Simulation summary

Within rev-vdW-DF2, the H-elimination step cyclo[C(CCH3)CCHCHCH]* → cyclo[C(CCH2)CCHCHCH]* + H* on a NiAl(110) slab with Al/Ni termination (remark: not checked against measurements) is found to have a reaction energy (each species adsorbed separately) of 0.04 eV.

the dissociation of CH3NH2* into CH2NH2* and H* on N-terminated ε-TaN(10-11) was studied in rev-vdW-DF2 (remark: not checked against measurements), where its reaction energy (each species adsorbed separately) equals -0.72 eV.

Within rev-vdW-DF2, the dissociation of adsorbed HBr into adsorbed Br and H on W(110) (remark: not checked against measurements) is found to have a reaction energy (each species adsorbed separately) of -2.50 eV.

The reaction MoO2Cl2 → MoO2Cl* + Cl* at a full inhibitor layer of butyltrihydroxysilane (bound by Si(nBu)(OH)3 → SiC4H11O3* + ½ H2; 5.6 per nm²), less one molecule per cell, on bare TiN(100) (1.78 nm² cell) was studied in optB88-vdW//r²SCAN+rVV10 (remark: not checked against measurements), where its reaction energy (from the separated reactants to the adsorbed products) equals -0.49 eV.

The reaction O-H* + HfCl4 → O-HfCl3* + HCl (first ligand exchange) on hydroxylated wurtzite ZnO(0001), with 5.6 bridging OH per nm² (1.08 nm² cell) was studied in rev-vdW-DF2//r²SCAN+rVV10 (remark: not checked against measurements; the polar slab has an unscreened field), where its reaction energy (from the separated reactants to the separated products) equals -1.72 eV and its reaction energy (from the separated reactants to the separated products, at the best site found) equals -2.16 eV.

the surface reaction MoO(OH)I2_ads → MoOI2_ads + OH_ads over Mo(110) was studied in r²SCAN+rVV10//rev-vdW-DF2 (remark: this method puts whole depositions too far uphill), where its reaction energy (each species adsorbed separately) equals -0.26 eV.

Within RPBE//r²SCAN+rVV10, the reaction SnCl4(g) → SnCl3* + Cl* (dissociative adsorption) at two top atoms that surface each other across a trough (bare Si and bare Si) on H-covered Si(110) surface, apart from the reacting sites (surface supercell of 1.25 nm²) (remark: not checked against measurements) is found to have a reaction energy (from the separated reactants to the product) of -2.04 eV.

The etch step *RhBr + *Br → RhBr2(g) (the Rh is an adatom, and takes Br from the terrace) on Rh(111) with 1.0 Br per nm² on its terrace (0.99 nm² cell) was studied in RPBE//r²SCAN+rVV10 (remark: not checked against measurements; its electronic state is in doubt; r2SCAN+rVV10's magnetism here may be an artefact; the open-shell product is less sure), where its reaction energy (to the separated products) equals 2.88 eV and its desorption energy of the gaseous product equals 3.11 eV.

Within r²SCAN+rVV10, the reaction Al-O + HF → Al-F + H-O of one molecule with one Al-O bond in amorphous Zr2Al2O7 (lowest found in a search over such bonds) (remark: this method missed its lab check on reaction energies; a learned potential made the glass; the search is unsure in glasses with a metal; the attacked bond doesn't fully break) is found to have a reaction energy (from the free gas and the empty glass, negative if favourable) of -1.34 eV.

Within PBE0-D3(BJ) on r²SCAN+rVV10 geometries, the reaction B-C + H2O → B-OH + H-C of one molecule with one B-C bond in amorphous SiBCN with 8% H (modelled as Si28B24N54C8H10) (at one 1.59 Å bond picked for a low transition state, with the attacked B bonded to 2 N and 1 C, and the leaving C to 3 B and 1 Si at angles of 99°, 116° and 126° to the bond) (remark: the same calculation in r2SCAN+rVV10 missed its lab check on reaction energies; the glass is a bond-switching model; this glass's gap and easiest reactions may be those of defects) is found to have a reaction energy (from the free gas and the empty glass, negative if favourable) of -1.89 eV.

Within RPBE//r²SCAN+rVV10, the etch step *GaF + HF(g) → *GaF-F + H (on 1 N) (HF splitting its H-F bond; once the site has reacted with 1 HF) on bare GaN(10-10) slab (in-plane cell area of 0.99 nm²) (remark: not checked against measurements; other bonds change too) is found to have a reaction energy (from the separated reactants to the product) of -1.73 eV.

the reaction SiHF* → SiH* + F* on Ni-terminated δ-Ni2Si(100) (axes b < a < c) was studied in optB88-vdW//rev-vdW-DF2 (remark: not checked against measurements), where its reaction energy (each species adsorbed separately) equals 0.59 eV.

Within r²SCAN+rVV10//rev-vdW-DF2, the reaction SiH3OC(CH3)(CHC(CH3)(O))* → SiH2OC(CH3)(CHC(CH3)(O))* + H* on Ir(111) (remark: not checked against measurements; a lower, chelated state may have been missed; a pose with a barely broken bond is lower) is found to have a reaction energy (each species adsorbed separately) of -1.95 eV.

the reaction Al(CH3CH(CH2)CH3)Cl* → AlCl* + CH3CH(CH2)CH3* on Al-terminated θ-CuAl2(001) was studied in r²SCAN+rVV10//rev-vdW-DF2 (remark: this method puts whole depositions too far uphill), where its reaction energy (each species adsorbed separately) equals 0.47 eV.

The reaction MoO2Br2 → MoO2Br* + Br* on amorphous MoO3 with 4.1 OH per nm² (a model of molybdenum's native oxide) (1.46 nm² cell) was studied in rev-vdW-DF2//r²SCAN+rVV10 (remark: not checked against measurements; one patch of a glass that a learned potential made), where its reaction energy (from the separated reactants to the adsorbed products) equals -0.53 eV.

Within rev-vdW-DF2, the reaction Rh(acac)(CO)2* → Rh(CH3C(O)CC(CH3)O)(CO)2* + H* on Al/Rh-terminated RhAl(110) (acac: acetylacetonate) (remark: this method puts whole depositions too far uphill) is found to have a reaction energy (each species adsorbed separately) of -0.35 eV.

Within optB88-vdW//rev-vdW-DF2, the reaction MoO2Br2* + Si* → MoO2Br* + SiBr* on Si-terminated tetragonal MoSi2(112) precovered with 12.1 O per nm² (A = 1.24 nm²) (remark: this method puts whole depositions too far uphill; the surface itself rearranges; the layer rearranges into a higher form than its reference, and a lower one may exist; it may split as it lands; the layer has a lower arrangement that the search missed; may include a further rebuilding of the surface) is found to have a reaction energy (each species adsorbed separately) of -0.43 eV.

Within r²SCAN+rVV10//rev-vdW-DF2, the elementary step CH2C(C)CHO* + * → CH2C(C)CO* + H* on Ru(10-15) (remark: not checked against measurements) is found to have a reaction energy (each species adsorbed separately) of -0.28 eV.

The reaction [C5H7O2]* + MoO2Cl2 → Cl* + [C5H7O2]MoO2Cl* at a full inhibitor layer of acetylacetone (enol) (bound by Hacac → C5H7O2* + ½ H2; 2.7 per nm²) on bare Cu(111) slab (supercell area of 1.48 nm²) was studied in r²SCAN+rVV10 (remark: not checked against measurements), where its reaction energy (from the separated reactants to the adsorbed products) equals -1.41 eV.

The etch step *NbOCl2 + *Cl → NbOCl3(g) (the Nb is an adatom, and takes Cl from the terrace) on Nb(110) with a terrace Cl density of 4.9 per nm² (cell area 1.23 nm²) was studied in rev-vdW-DF2//r²SCAN+rVV10 (remark: not checked against measurements; the initial surface has a lower form), where its reaction energy (to the separated products) equals 4.31 eV and its reaction energy (to the adsorbed products, before desorption) equals -0.17 eV.

Within RPBE//rev-vdW-DF2, the reaction SiFI2* → SiFI* + I* on Ni/Si-terminated NiSi(111) (remark: not checked against measurements; the surface itself rearranges; an adsorbate has partly split) is found to have a reaction energy (each species adsorbed separately) of -0.65 eV.

SiH3CH3* dissociation to CH3* + SiH3* on NiSi2(111)-Si was studied in r²SCAN+rVV10//rev-vdW-DF2 (remark: not checked against measurements), where its reaction energy (each species adsorbed separately) equals -1.09 eV.

The ligand transfer O* + SO2Cl2 → O-SO2Cl* + Cl*, which hands Cl to a top Hf atom (originally bonded to 6 O) on clean (-111) facet of m-HfO2 (cell area 1.31 nm²) was studied in ωB97M-V//r²SCAN+rVV10 (remark: not checked against measurements; the ligand ends on another atom), where its reaction energy (from the separated reactants to the product) equals -2.73 eV and its reaction energy (from the separated reactants to the product, at the best site found) equals -3.66 eV.

CH3CH2C* → CH3CHC* + H* on the Sc/Si-terminated ScSi(010) surface (lattice constants c < a < b) was studied in optB88-vdW//rev-vdW-DF2 (remark: not checked against measurements; the program warned about an electronic state), where its reaction energy (each species adsorbed separately) equals -0.10 eV.